Calculated properties

| Crystal | Space group | Functional | Lattice constant a [Å] | Lattice constant b [Å] | Lattice constant c [Å] |
|---|---|---|---|---|---|
| Cr2K2B2O7 | P1, triclinic | PBE+U | 4.946 | 5.254 | 17.00 |